Computed values

Crystal & Case & Method & Remark & Spin moment change Δm$_{s}$ of the FM slab on coating [μB per molecule] \\
\hline
adsorbate-free Co(0001) surface & ordered monolayer of the alkyne C8H6 (R-C≡CH → RCC* + ½ H2, R = phenyl), 3.17 molecules per nm², 1 per cell & rev-vdW-DF2 & not checked against measurements; uncertain by about 0.2 μB & -1.6 \\
adsorbate-free Ni(111) surface & ordered monolayer of the alcohol C8H18O (R-OH → RO* + ½ H2, R = octyl), 3.85 molecules per nm², 1 per cell & rev-vdW-DF2 & not checked against measurements; uncertain by about 0.2 μB & 0.1 \\